Calculated properties

Q: What does PBEsol on HSE06 geometries give for the model's 5 In atoms bonded to six O in the amorphous InGa3Zn2O8 in a stack of amorphous Al2O3 on amorphous InGa3Zn2O8 (remark: atoms' shifts narrowly missed their lab check; one small model of the interface)?
A: The average In 3d binding-energy shift in the initial-state approximation, referenced to the mean of the indium atoms inside the amorphous InGa₃Zn₂O₈ is -0.06 eV, the minimum initial-state ΔBE(In 3d) vs. mean line in the a-InGa₃Zn₂O₈ interior is -0.36 eV and the highest initial-state In 3d binding energy shift with respect to the average inside the a-InGa₃Zn₂O₈ is 0.32 eV.